Computed values

## Sr₂ZrTiO₆ (strontium zirconium titanium oxide) [Fm3̄m, no. 225]
DFT-PBE results
remark: doubtful: the cell and its end members may not have kept one structure
energy of mixing from SrTiO3 and SrZrO3 in the Pm-3m structure: 1.102 meV/atom